Computed values

When InGeSiSb in Cc is calculated with DFT (r2SCAN), the mass per unit volume is 5.08 g/cm^3, the ΔE vs. competing phases is 130 meV/atom and the E_coh per atom is 3.36 eV per atom.
When RhCuAl2 in No. 67 is calculated with DFT (r2SCAN), the mass per unit volume is 6.94 g/cm^3, the ΔE vs. competing phases is -39 meV/atom, the E_coh per atom is 4.88 eV per atom and the density of states at the Fermi level is 0.08 per eV per atom.
We ran DFT (r2SCAN) on CaMg15Ge16AsN31 in No. 1 and found that its mass per unit volume is 4.43 g/cm^3, its ΔE vs. competing phases is 57 meV/atom and its E_coh per atom is 4.45 eV per atom.
We ran DFT (r2SCAN) on Ti3Os5Ge2 in No. 166 and found that its mass per unit volume is 14.51 g/cm^3, its ΔE vs. competing phases is 1 meV/atom and its E_coh per atom is 6.76 eV per atom.
We ran DFT (r2SCAN) on B4AsP3 in Pmn21 and found that its mass per unit volume is 3.61 g/cm^3, its ΔE vs. competing phases is 24 meV/atom and its E_coh per atom is 5.08 eV per atom.
We ran DFT (r2SCAN) on CdPt2Ru3O12 in Cmmm and found that its mass per unit volume is 8.30 g/cm^3, its ΔE vs. competing phases is 71 meV/atom, its E_coh per atom is 4.55 eV per atom and its density of states at the Fermi level is 0.46 per eV per atom.
When AgMg2AlTe4 in I-42m is calculated with r2SCAN+rVV10, the mass per unit volume is 4.53 g/cm^3, the ΔE vs. competing phases is 6 meV/atom and the E_coh per atom is 3.28 eV per atom.
When TiSi2-type TiGe2 is calculated with DFT (PBEsol), the mass per unit volume is 6.90 g/cm^3, the ΔE vs. competing phases is -60 meV/atom and the density of states at the Fermi level is 0.36 per eV per atom. When TiGe2 (Fddd) is measured, the density is 6.69 g/cm³ (TiSi2 type, X-ray).
When Y2HfS5 in No. 62 is calculated with DFT (r2SCAN), the mass per unit volume is 5.29 g/cm^3, the ΔE vs. competing phases is 12 meV/atom and the E_coh per atom is 5.84 eV per atom.
When BaB2S in No. 129 is calculated with r2SCAN+rVV10, the mass per unit volume is 4.25 g/cm^3, the ΔE vs. competing phases is 21 meV/atom and the E_coh per atom is 5.72 eV per atom.
We ran DFT (r2SCAN) on CsRhO2 in No. 194 and found that its mass per unit volume is 7.51 g/cm^3, its ΔE vs. competing phases is 151 meV/atom and its E_coh per atom is 4.00 eV per atom.
When CuBe3 in R3m is calculated with DFT (r2SCAN), the mass per unit volume is 4.34 g/cm^3, the ΔE vs. competing phases is -6 meV/atom, the E_coh per atom is 3.94 eV per atom and the density of states at the Fermi level is 0.11 per eV per atom.
We ran DFT (r2SCAN) on Be4ThN4 in No. 141 and found that its mass per unit volume is 6.22 g/cm^3, its ΔE vs. competing phases is 50 meV/atom and its E_coh per atom is 5.79 eV per atom.
When Co2Ge3SbO12 in No. 4 is calculated with r2SCAN+U, the mass per unit volume is 6.40 g/cm^3 and the ΔE vs. competing phases is 95 meV/atom.
We ran DFT (PBEsol) on HfCu6Ga2Al2Ge2 in Immm and found that its mass per unit volume is 8.27 g/cm^3 and its density of states at the Fermi level is 0.26 per eV per atom.
We ran SCAN on MgZnO2 in No. 65 and found that its mass per unit volume is 4.13 g/cm^3.
We ran DFT (r2SCAN) on Li3Sc2Ir3 in No. 123 and found that its mass per unit volume is 9.34 g/cm^3, its ΔE vs. competing phases is 99 meV/atom, its E_coh per atom is 4.83 eV per atom and its density of states at the Fermi level is 0.30 per eV per atom.
We ran DFT (r2SCAN) on Ti2Pb2N in No. 164 and found that its mass per unit volume is 8.87 g/cm^3, its E_coh per atom is 4.73 eV per atom and its density of states at the Fermi level is 0.484 per eV per atom.
We ran r2SCAN+rVV10 on Rb2Cd2BrCl5 in No. 26 and found that its mass per unit volume is 3.89 g/cm^3, its ΔE vs. competing phases is 17 meV/atom and its E_coh per atom is 2.97 eV per atom.
When ZnMoO2F4 in Pmn21 is calculated with r2SCAN+rVV10, the mass per unit volume is 4.19 g/cm^3, the ΔE vs. competing phases is 128 meV/atom and the E_coh per atom is 4.50 eV per atom.
We ran r2SCAN+U on monoclinic WO3 in No. 14 and found that its mass per unit volume is 7.21 g/cm^3 and its ΔE vs. competing phases is -57 meV/atom. Experimentally, it has a density of 7.3 g/cm³.
When CoTcN2 in No. 187 is calculated with DFT (r2SCAN), the mass per unit volume is 7.38 g/cm^3, the ΔE vs. competing phases is 98 meV/atom and the E_coh per atom is 5.13 eV per atom.
We ran DFT (r2SCAN) on RbCa2Ta3O10 in No. 14 and found that its mass per unit volume is 6.45 g/cm^3, its ΔE vs. competing phases is -2 meV/atom and its E_coh per atom is 6.76 eV per atom.
When Ti6TeS14 in R-3 is calculated with HSE06+D3, the mass per unit volume is 3.31 g/cm^3 and the ΔE vs. competing phases is 90 meV/atom.